Task: estimate the HSE06 + Boltzmann transport with a constant mean free path result for Ta2Co (I4/mcm) (r2SCAN structure) (remark: the same calculation in r2SCAN missed its lab check).
Answer: initial slope dρ_H/dB of the ordinary Hall resistivity for B ∥ a at 295 K (negative if electron-like) 2.16 ×10⁻¹⁰ m³/C, ordinary Hall resistivity per unit field ρH/B at 295 K for weak B along c (negative for electron-like conduction) -1.11 ×10⁻¹⁰ m³/C and orientationally averaged weak-field ordinary Hall coefficient at 295 K 1.07 ×10⁻¹⁰ m³/C

Q: What does PBEsol + Boltzmann transport with a constant relaxation time give for A15 SbV₃ (Pm3̄n) (DFT-r2SCAN optimised crystal structure) (remark: the same calculation in r2SCAN missed its lab check on Hall coefficients for a constant mean free path)?
A: The 295 K ordinary Hall coeff. (low field, − for electrons, + for holes) is 1.75 ×10⁻¹⁰ m³/C.

Q: What does LAK + Boltzmann transport with a constant mean free path give for InRhY (P6̄2m) (DFT-r2SCAN optimised crystal structure) (remark: the same calculation in r2SCAN missed its lab check; so anisotropic that a polycrystal's value can lie far from the mean)?
A: The initial slope dρ_H/dB of the ordinary Hall resistivity for B ∥ a at 295 K (negative if electron-like) is -1.71 ×10⁻¹⁰ m³/C, the ordinary Hall resistivity per unit field ρH/B at 295 K for weak B along c (negative for electron-like conduction) is -1.34 ×10⁻¹⁰ m³/C and the orientationally averaged weak-field ordinary Hall coefficient at 295 K is -1.58 ×10⁻¹⁰ m³/C.

Task: estimate the HSE06 + Boltzmann transport with a constant relaxation time result for AsNbSi (P4/nmm) (DFT-r2SCAN optimised crystal structure) (remark: the same calculation in r2SCAN missed its lab check on Hall coefficients for a constant mean free path; the mean Hall coefficient's sign depends on the scattering that is assumed).
Answer: initial slope dρ_H/dB of the ordinary Hall resistivity for B ∥ a at 295 K (negative if electron-like) -14.4 ×10⁻¹⁰ m³/C, ordinary Hall resistivity per unit field ρH/B at 295 K for weak B along c (negative for electron-like conduction) -11.1 ×10⁻¹⁰ m³/C and orientationally averaged weak-field ordinary Hall coefficient at 295 K -13.3 ×10⁻¹⁰ m³/C

Task: estimate the r2SCAN + SOC + Boltzmann transport with a constant mean free path result for LaRu2P2 (I4/mmm) (r2SCAN structure) (remark: the same calculation in r2SCAN missed its lab check).
Answer: initial slope dρ_H/dB of the ordinary Hall resistivity for B ∥ a at 295 K (negative if electron-like) 1.24 ×10⁻¹⁰ m³/C, ordinary Hall resistivity per unit field ρH/B at 295 K for weak B along c (negative for electron-like conduction) -3.48 ×10⁻¹⁰ m³/C and orientationally averaged weak-field ordinary Hall coefficient at 295 K -0.332 ×10⁻¹⁰ m³/C

Q: What does LAK + Boltzmann transport with a constant relaxation time give for Cu5Sn2Te7 (C2) (r2SCAN structure, axes b < c < a) (remark: the same calculation in r2SCAN missed its lab check on Hall coefficients for a constant mean free path; without dispersion, so weakly bound layers or chains may lie too far apart)?
A: The orientationally averaged weak-field ordinary Hall coefficient at 295 K is 17.1 ×10⁻¹⁰ m³/C.

Q: What does LAK + Boltzmann transport with a constant mean free path give for GaLa₃ (Pm3̄m) (DFT-r2SCAN optimised crystal structure) (remark: the same calculation in r2SCAN missed its lab check; the lattice has imaginary phonons at 295 K in one or more functionals)?
A: The 295 K ordinary Hall coeff. (low field, − for electrons, + for holes) is -1.49 ×10⁻¹⁰ m³/C.

Q: What does r2SCAN + Boltzmann transport with a constant mean free path give for HfRh₃ (Pm3̄m) (DFT-r2SCAN optimised crystal structure) (remark: this method missed its lab check)?
A: The 295 K ordinary Hall coeff. (low field, − for electrons, + for holes) is 1.37 ×10⁻¹⁰ m³/C.

Q: What does LAK + Boltzmann transport with a constant mean free path give for tetragonal AlPt₃ (P4/mbm) (DFT-r2SCAN optimised crystal structure) (remark: the same calculation in r2SCAN missed its lab check; the mean Hall coefficient's sign depends on the scattering that is assumed)?
A: The initial slope dρ_H/dB of the ordinary Hall resistivity for B ∥ a at 295 K (negative if electron-like) is -1.62 ×10⁻¹⁰ m³/C, the ordinary Hall resistivity per unit field ρH/B at 295 K for weak B along c (negative for electron-like conduction) is 0.452 ×10⁻¹⁰ m³/C and the orientationally averaged weak-field ordinary Hall coefficient at 295 K is -0.931 ×10⁻¹⁰ m³/C.

Task: estimate the HSE06 + Boltzmann transport with a constant relaxation time result for GeLuRh (Pnma) (r2SCAN-relaxed structure, b < a < c) (remark: the same calculation in r2SCAN missed its lab check on Hall coefficients for a constant mean free path).
Answer: initial slope dρ_H/dB of the ordinary Hall resistivity for B ∥ a at 295 K (negative if electron-like) 4.89 ×10⁻¹⁰ m³/C, normal Hall coefficient at 295 K (low field along b, negative for n-type conduction) 3.41 ×10⁻¹⁰ m³/C, ordinary Hall resistivity per unit field ρH/B at 295 K for weak B along c (negative for electron-like conduction) -2.27 ×10⁻¹⁰ m³/C and orientationally averaged weak-field ordinary Hall coefficient at 295 K 2.01 ×10⁻¹⁰ m³/C

Q: What does r2SCAN + SOC + Boltzmann transport with a constant relaxation time give for half-Heusler MgNiBi (F-43m) (r2SCAN structure) (remark: the same calculation in r2SCAN missed its lab check on Hall coefficients for a constant mean free path)?
A: The 295 K ordinary Hall coeff. (low field, − for electrons, + for holes) is 1.40 ×10⁻¹⁰ m³/C.

Task: estimate the r2SCAN + SOC + Boltzmann transport with a constant relaxation time result for CsCu₄S₃ (P4/mmm) (DFT-r2SCAN optimised crystal structure) (remark: the same calculation in r2SCAN missed its lab check on Hall coefficients for a constant mean free path; so anisotropic that a polycrystal's value can lie far from the mean).
Answer: initial slope dρ_H/dB of the ordinary Hall resistivity for B ∥ a at 295 K (negative if electron-like) 4.54 ×10⁻¹⁰ m³/C, ordinary Hall resistivity per unit field ρH/B at 295 K for weak B along c (negative for electron-like conduction) 6.29 ×10⁻¹⁰ m³/C and orientationally averaged weak-field ordinary Hall coefficient at 295 K 5.12 ×10⁻¹⁰ m³/C

Q: What does HSE06 + Boltzmann transport with a constant mean free path give for HgIn (R3̄m) (DFT-r2SCAN optimised crystal structure) (remark: the same calculation in r2SCAN missed its lab check)?
A: The initial slope dρ_H/dB of the ordinary Hall resistivity for B ∥ a at 295 K (negative if electron-like) is -0.350 ×10⁻¹⁰ m³/C, the ordinary Hall resistivity per unit field ρH/B at 295 K for weak B along c (negative for electron-like conduction) is -0.316 ×10⁻¹⁰ m³/C and the orientationally averaged weak-field ordinary Hall coefficient at 295 K is -0.339 ×10⁻¹⁰ m³/C.

Task: estimate the HSE06 + Boltzmann transport with a constant relaxation time result for In₄Sr (C2/m) (relaxed using the r2SCAN functional, b the shortest axis and a the longest) (remark: the same calculation in r2SCAN missed its lab check on Hall coefficients for a constant mean free path; the mean Hall coefficient's sign depends on the scattering that is assumed; so anisotropic that a polycrystal's value can lie far from the mean).
Answer: orientationally averaged weak-field ordinary Hall coefficient at 295 K 2.73 ×10⁻¹⁰ m³/C

Q: What does HSE06 + Boltzmann transport with a constant mean free path give for Ge₂Ni (Cmce) (r2SCAN-relaxed structure, c < b < a) (remark: the same calculation in r2SCAN missed its lab check)?
A: The initial slope dρ_H/dB of the ordinary Hall resistivity for B ∥ a at 295 K (negative if electron-like) is 4.17 ×10⁻¹⁰ m³/C, the normal Hall coefficient at 295 K (low field along b, negative for n-type conduction) is -0.908 ×10⁻¹⁰ m³/C, the ordinary Hall resistivity per unit field ρH/B at 295 K for weak B along c (negative for electron-like conduction) is -1.22 ×10⁻¹⁰ m³/C and the orientationally averaged weak-field ordinary Hall coefficient at 295 K is 0.678 ×10⁻¹⁰ m³/C.

Task: estimate the LAK + Boltzmann transport with a constant mean free path result for P₂Ru₂Sr (I4/mmm) (DFT-r2SCAN optimised crystal structure) (remark: the same calculation in r2SCAN missed its lab check).
Answer: initial slope dρ_H/dB of the ordinary Hall resistivity for B ∥ a at 295 K (negative if electron-like) 4.46 ×10⁻¹⁰ m³/C, ordinary Hall resistivity per unit field ρH/B at 295 K for weak B along c (negative for electron-like conduction) -2.64 ×10⁻¹⁰ m³/C and orientationally averaged weak-field ordinary Hall coefficient at 295 K 2.09 ×10⁻¹⁰ m³/C